{"formula": "Co2Cu2Ni", "sg": "#2", "xc": "PBEsol", "lattice constant a [Å]": 3.491, "unit cell dimension b [Å]": 4.262, "cell length c [Å]": 4.332, "density [g cm⁻³]": 9.367, "average nearest-neighbour interatomic distance [Å]": 2.426}
{"formula": "ScGe3", "sg": "#194", "xc": "PBEsol", "mean atomic volume [Å³ per atom]": 17.9}
{"formula": "Al2SSeTe", "sg": "#8", "xc": "PBEsol", "remark": "doubtful", "m_e* [m_e]": 0.27}
{"formula": "Ti2P2O9", "sg": "P21/c", "case": "-1.6% uniaxial strain along [010]", "xc": "HSE06", "calculated band-gap energy [eV]": 4.86}
{"formula": "Fr2AgCl6", "sg": "Fm-3m", "case": "at 6 GPa", "xc": "r²SCAN", "mean atomic volume [Å³ per atom]": 25.0}
{"formula": "Y2CoCrO6", "sg": "#148", "xc": "HSE06", "calculated band-gap energy [eV]": 3.27}
{"formula": "TiMoCo3Pt3", "sg": "#115", "case": "-2.25% (001) biaxial strain, out-of-plane dimension fixed", "xc": "PBEsol", "electronic DOS in a window of about ±0.2 eV centered on the Fermi energy [states/eV per atom]": 0.922, "spin polarisation of the electronic states near the Fermi level [%]": -37.64, "highest spin magnetic moment among all atomic sites [μ_B]": 1.260, "avg. in-plane stress (+ = tension) [GPa]": -14.58}
{"formula": "Mn3Co4Pt", "sg": "P-4m2", "xc": "SevenNet-0 (machine-learned potential)", "C44 [GPa]": 63.64, "Hill-averaged Poisson ratio": 0.355}
{"formula": "C49 zirconium disilicide", "case": "+2% (010) biaxial strain, out-of-plane dimension fixed", "xc": "PBEsol", "electronic DOS in a window of about ±0.2 eV centered on the Fermi energy [states/eV per atom]": 0.249, "E_strained − E_unstrained [meV atom⁻¹]": 14.15, "avg. in-plane stress (+ = tension) [GPa]": 6.645}
{"formula": "MgCdZn2S4", "sg": "#160", "xc": "r²SCAN", "lattice constant a [Å]": 3.937, "cell length c [Å]": 38.85, "density [g cm⁻³]": 3.780, "average nearest-neighbour interatomic distance [Å]": 2.375, "minimum distance from Zn to its nearest neighbors [Å]": 2.325, "distance from zinc to the furthest atom in its first coordination sphere [Å]": 2.386}
{"formula": "In3BAs4", "sg": "Amm2", "xc": "RPA@r2SCAN", "formation energy [eV per atom]": -0.02}
{"formula": "NaAu3GeTe4", "sg": "#215", "xc": "rMS-RPBEl", "remark": "doubtful", "electronic DOS in a window of about ±0.2 eV centered on the Fermi energy [states/eV per atom]": 1.027}
{"formula": "dimanganese nitride", "sg": "#162", "case": "120° spin structure", "xc": "WC", "net magnetization [Bohr magnetons per atom]": 0.00}
{"formula": "GeBiTe3", "sg": "#148", "xc": "MACE-MPA-0+D3(BJ) (machine-learned potential)", "formation energy [eV per atom]": -0.16}
{"formula": "KCaPO4", "sg": "#14", "xc": "r²SCAN", "calculated band-gap energy [eV]": 4.85}
{"formula": "WMoS3Se", "case": "nanosheet, uniaxial strain ε_yy = -2%, y in-plane and ⊥ shortest lattice vector", "xc": "HSE06", "remark": "without LO-TO splitting", "highest phonon wavenumber at q = 0 (without LO–TO splitting) [cm-1]": 465}
{"formula": "Mg2MnWO6", "sg": "#14", "xc": "PBEsol+DMFT", "max. long-lived d moment (PM state) [μ_B]": 4.727, "largest instantaneous d-shell magnetic moment [μ_B]": 4.757}
{"formula": "manganese disulphide", "sg": "#136", "experimental value": "MnS2 (Pa-3): ordered moment 5 μB (for Mn, 4.2 K)", "xc": "PBEsol", "electronic DOS in a window of about ±0.2 eV centered on the Fermi energy [states/eV per atom]": 0.662, "highest spin magnetic moment among all atomic sites [μ_B]": 1.929}
{"formula": "SrCa3Ti4O12", "sg": "Amm2", "xc": "PBEsol", "mean atomic volume [Å³ per atom]": 11.3}
{"formula": "wurtzite aluminium nitride", "case": "shear strain of +3% between the [1-100] and [11-20] directions", "experimental value": "unstrained AlN (2H, P63mc): band gap 6.2 eV (300 K)", "xc": "HSEsol", "calculated band-gap energy [eV]": 5.57}
{"formula": "ZrSnSe4", "sg": "#10", "xc": "rev-vdW-DF2", "formation energy [eV per atom]": -0.80}
{"formula": "Sc5RhPd4", "sg": "#123", "xc": "vdW-DF-C09", "remark": "doubtful: it includes the strain energy of another functional's geometry", "formation energy [eV per atom]": -0.96}
{"formula": "Hf3Pt2NiAl3", "sg": "#189", "case": "under uniaxial strain of +0.8% in the [0001] direction", "xc": "MS2", "electronic DOS in a window of about ±0.2 eV centered on the Fermi energy [states/eV per atom]": 0.327}
{"formula": "SrMgO2", "sg": "#63", "xc": "r²SCAN", "density [g cm⁻³]": 4.285, "average nearest-neighbour interatomic distance [Å]": 2.117, "lattice constant a [Å]": 3.351, "unit cell dimension b [Å]": 11.45, "cell length c [Å]": 5.815, "average nearest-neighbor distance at the 4-coordinate Mg site [Å]": 1.967}